First-principles data

With DFT (PBEsol), we obtain for Pb2Cd3S4Se [R3m] a ΔH_f of -0.47 eV per atom.

Calculations on W2Ta3Ni [P4/mmm] with optB88-vdW (remark: doubtful: it includes the strain energy of another functional's geometry) yield a ΔH_f of 0.07 eV per atom.

Calculations on KGeO2H [Cmcm] with DFT (PBEsol) yield a ΔH_f of -0.95 eV per atom.

With hybrid DFT (HSE06), we obtain for AlGaS2Se [Cm] a ΔH_f of -0.92 eV per atom.

Calculations on TaRhCo2 [P4/mmm] with DFT (r2SCAN) yield a ΔH_f of -0.24 eV per atom.

With DFT (LDA), we obtain for MnIrP [P-62m] (remark: doubtful: it includes the strain energy of another functional's geometry) a ΔH_f of -0.35 eV per atom.

Calculations on PuSi2 [P6/mmm] with DFT (LDA) (remark: not the ground state) yield a ΔH_f of -0.56 eV per atom.

With SevenNet-0 (machine-learned potential), we obtain for BaSrHf2O6 [R3m] a ΔH_f of -3.41 eV per atom.

With AM05, we obtain for Sc3Ni4Zn2 [C2/m] (remark: doubtful: it includes the strain energy of another functional's geometry) a ΔH_f of -0.40 eV per atom.

With hybrid DFT (HSE06), we obtain for CaHgPH [R-3m] (remark: doubtful: it includes the strain energy of another functional's geometry) a ΔH_f of -0.50 eV per atom.

Calculations on AlB4P5 [Imm2] with RPA@r²SCAN yield a ΔH_f of -0.41 eV per atom.

With DFT (PBEsol), we obtain for ScHf4Tl5 [P4/mmm] a ΔH_f of -0.05 eV per atom.

With DFT (PBEsol), we obtain for Hf3TaAu8 [Immm] a ΔH_f of -0.42 eV per atom.

Calculations on MgZn7Te8 [I-42m] with DFT (r2SCAN) yield a ΔH_f of -0.62 eV per atom.

Calculations on Rh3Pt2Ni [C2/m] with MACE-MPA-0 (machine-learned potential) yield a ΔH_f of -0.01 eV per atom.

Calculations on RuPt3 [Pm-3m] with WC yield a ΔH_f of 0.06 eV per atom.

With DFT (PBEsol), we obtain for Pd5Ag2Sb [I4/mmm] a ΔH_f of -0.25 eV per atom.

Calculations on LiNaBi2Ti4O12 [Amm2] with hybrid DFT (HSE06) yield a ΔH_f of -2.56 eV per atom.

Calculations on LuAl2Ga6 [P6/mmm] with SevenNet-0 (machine-learned potential) yield a ΔH_f of -0.16 eV per atom.

Calculations on Mo2WIn3O12 [C2/m] with DFT (LDA) (remark: doubtful: it includes the strain energy of another functional's geometry) yield a ΔH_f of -2.11 eV per atom.

Calculations on Ba2FeIrO6 [P-3m1] with PBE+U yield a ΔH_f of -2.22 eV per atom.

Calculations on Te2I [C2/m] with rev-vdW-DF2 yield a ΔH_f of -0.18 eV per atom.

Calculations on AuZrP2 [P4/nmm] with DFT (PBEsol) yield a ΔH_f of -0.65 eV per atom.

With DFT (r2SCAN), we obtain for InCuSc2O4 [P-6m2] a ΔH_f of -2.67 eV per atom.

Calculations on SrNiGe2 [Cmcm] with DFT (PBEsol) yield a ΔH_f of -0.57 eV per atom.

With RPA@r²SCAN, we obtain for TaTiN [P4/nmm] a ΔH_f of -0.82 eV per atom.

With PBEsol+SOC, we obtain for PbSnZnSe3 [I4mm] (remark: doubtful: it includes the strain energy of another functional's geometry) a ΔH_f of -0.36 eV per atom.

Calculations on Y2CoPt3Si4 [P-4m2] with SevenNet-l3i5 (machine-learned potential) yield a ΔH_f of -1.03 eV per atom.

Calculations on Pt5S [C2/m] with hybrid DFT (HSE06) yield a ΔH_f of 0.04 eV per atom.

Calculations on MgHg4S5 [P63mc] with hybrid DFT (HSE06) (remark: doubtful: two programs disagree under PBEsol) yield a ΔH_f of -0.48 eV per atom.

Calculations on Hf2Nb3AlN6 [Amm2] with SevenNet-0 (machine-learned potential) yield a ΔH_f of -1.20 eV per atom.

With DFT (r2SCAN), we obtain for Sr2HfZrP4 [P-1] a ΔH_f of -1.23 eV per atom.